First-principles data

Task: estimate the DFT-HSE06 result for trigonal In2Al4P5Sb (space group P3m1) (biaxial ε_∥ = +1%, (10-10) plane).
Answer: theoretical minimum direct band gap 1.163 eV, E_strain 2.200 meV atom⁻¹ and mean in-plane stress σ_∥ (positive = tensile) 1.493 GPa

Q: What does HLE16 give for tetragonal Ca3PClBr2 (space group P4/mmm) (lattice fixed to that of Ca3AsClBr2)?
A: The average electron effective mass is 0.68 m_e.

Task: estimate the HSE06+D3 result for triclinic C6H16Al2Cl4N2 (space group P-1) ([010] axis strained uniaxially by -0.5%).
Answer: lattice parameter along the a axis 6.762 angstrom, lattice parameter b 7.290 angstrom, c lattice constant 8.119 angstrom, density 1.514 g cm⁻³, mean nearest-neighbour (NN) spacing 1.309 angstrom and minimum first-shell distance around Cl 2.112 angstrom

Q: What does DFT-HSE06 give for hexagonal In2Se (indium(I) selenide) (space group P63/mmc) (P = 4 GPa)?
A: The electronic density of states near the Fermi level (within about 0.2 eV) is 0.321 states/eV per atom.

Q: What does HISS give for monoclinic Cd2Si2Sb3P (space group C2)?
A: The theoretical band-gap energy is 1.39 eV.

Q: What does SevenNet-0 (machine-learned potential) give for monoclinic Li2Y2SiS6 (space group Cc)?
A: The modulus of rigidity (Hill average) is 12.08 GPa, the aggregate Young's modulus Y (VRH) is 32.20 GPa, the Poisson's ratio (Voigt–Reuss–Hill average) is 0.333, the isotropic aggregate V_P is 4.174 km s⁻¹, the transverse acoustic velocity v_T in polycrystalline form is 2.088 km s⁻¹ and the θ_D from elastic constants is 247.2 K.

Q: What does DFT-PBEsol give for L12 Fe3Ga ([111] axis strained uniaxially by -0.75%)?
A: The net spin moment is 1.71 μB per atom.

Q: What does DFT-PBEsol give for MnFePtNi5 (space group Amm2) (on the lattice of MnFeCoNi5)?
A: The net spin moment is 1.15 μB per atom.

Q: What does r2SCAN+rVV10 give for InGa3P4 (space group P3m1)?
A: The heat of formation is -0.43 eV atom⁻¹.

Task: estimate the DFT-r2SCAN result for rhombohedral CdHgSe2 (space group R3m).
Answer: atomic volume 29.3 Å³/atom

Q: What does DFT-PBEsol give for trigonal GeSi5 (space group P-3m1) ([0001] axis strained uniaxially by +2%)?
A: The E_strain is 4.302 meV atom⁻¹ and the σ (uniaxial, tension positive) is 3.362 GPa.

Task: estimate the DFT-PBEsol result for rhombohedral BiP (bismuth phosphide) (space group R-3m) (P = 0.5 GPa).
Answer: density 7.998 g cm⁻³, mean nearest-neighbour (NN) spacing 2.704 angstrom and shortest interatomic distance involving Bi 2.704 angstrom